First-principles data

Task: estimate the AFQMC result for cubic boron nitride.
Answer: energy of cohesion 6.780 eV per atom
In experiments on it, the cohesive energy is 6.5 eV per atom (cubic, corrected for zero-point energy).

Task: estimate the HISS result for VNiIrPt (Pmmm) (remark: doubtful; without LO-TO splitting).
Answer: highest Γ-point phonon frequency 255 1/cm

Task: estimate the PET-MAD-S 1.6 (machine-learned potential) result for Cu2Y2Mg2As3P (Cm).
Answer: lowest zone-centre optic mode frequency (negative when imaginary) 58.06 1/cm

Task: estimate the HSE06 result for scheelite yttrium niobate.
Answer: enthalpy of formation -3.3 eV per atom

Q: What does HSE06 give for c-Zr3N4 (I-43d) (+1% biaxial strain in the (001) plane)?
A: The density ρ is 7.061 g/cc, the average nearest-neighbor distance ⟨dNN⟩ is 2.199 Å, the shortest bond length from N to its first coordination sphere is 2.195 Å, the longest N bond length in the first coordination shell is 2.679 Å and the out-of-plane strain normal to (001) is -0.605 %.
Measurements on unstrained Zr3N4 (cubic (c-Zr3N4), I-43d) find a density of 7.15 g/cm³.

Q: What does MS1 give for Ni2YCaAs2 (P-3m1)?
A: The near-Fermi-level density of states (DOS, window half-width ≈ 0.2 eV) is 0.368 states/eV per atom.

Task: estimate the PBEsol result for CuLa2CaSr (P4/mmm).
Answer: enthalpy of formation 0.1 eV per atom

Task: estimate the r²SCAN result for In2H2O2SeS (Pm) (remark: doubtful).
Answer: hole conductivity effective mass (directional harmonic mean) 0.528 m_e

Q: What does HSE06+D3(BJ) give for MoTaSSe3 (P3m1)?
A: The volume is 19 Å³/atom.

Q: What does r²SCAN give for In5ScN6 (P3m1) (remark: doubtful)?
A: The κph ∥ c at 300 K is 37.43 W/(m·K).

Task: estimate the r²SCAN result for scheelite-type BaWO4 (I41/a).
Answer: volume 17 Å³/atom

Q: What does r²SCAN give for Zn2Mg3Se5 (I-4m2) (uniaxial ε_[110] = +3%, ε⊥ = 0)?
A: The static dielectric constant κ is 8.

Q: What does rVV10 give for BiMgSbF12 (P1) ((001) plane strained biaxially by -1.5%)?
A: The lowest zone-centre optic mode frequency (negative when imaginary) is 70.63 1/cm.

Task: estimate the PBEsol result for GaRbO2 (I-42d).
Answer: static dielectric constant κ 9

Q: What does r²SCAN give for Al2TiSi (I-4m2)?
A: The density ρ is 3.690 g/cc, the average nearest-neighbor distance ⟨dNN⟩ is 2.659 Å, the a-axis lattice constant is 3.760 Å, the c lattice constant is 8.272 Å and the ⟨dNN⟩ (Ti site, 12-fold coordination) is 2.749 Å.

Q: What does HSE06 give for Ga2BAs3 (I-4m2) (+1.5% biaxial strain in the (001) plane)?
A: The calculated lowest direct bandgap is 1.292 eV.